Computed values

[rVV10] C4H12P10S8 in P-1, at 2 GPa: volume = 14.8 Å³ per atom
[r2SCAN] orthorhombic TiIr2B4 in Immm, #71: volume = 9.5 Å³ per atom
[WC] SrCa4Mg in P4/mmm: volume = 37.5 Å³ per atom
[r2SCAN] monoclinic Mg3WN4 in C2/m, #12: volume = 12.1 Å³ per atom